clean m-HfO₂(-111), one impact of a neutral 50 eV Xe atom, incident along the normal, on a line that passes 0.80 Å from O 1.2 Å below the top and 1.59 Å from Hf 1.2 Å below the top, slab at 0 K, depths below the host's highest atom, negative above it by r2SCAN molecular dynamics (remark: one trajectory, not a mean) → distance from the projectile to the nearest atom at 45.7 fs 1.95 angstrom, distance from the projectile to the nearest atom at 51.6 fs 2.03 angstrom, distance from the projectile to the nearest atom at 126.6 fs 2.66 angstrom, distance from the projectile to the nearest atom at 252.4 fs 2.70 angstrom, distance from the projectile to the nearest atom at 404.6 fs 3.05 angstrom, distance from the projectile to the nearest atom at 494.6 fs 4.29 angstrom
Si(100)-(2×1) with Br-saturated dimers (1 Br on each dimer Si), one impact of a neutral 35 eV Ar atom, incident along the normal, aimed at a point 0.1 Å from the highest atom, which is Br, on a line that passes 0.10 Å from Br 2.1 Å above the top and 0.70 Å from Si at the top, slab at 0 K, depths below the host's highest atom, negative above it by r2SCAN molecular dynamics (remark: one trajectory, not a mean) → distance from the projectile to the nearest atom at 39 fs 3.04 angstrom, distance from the projectile to the nearest atom at 51.3 fs 4.19 angstrom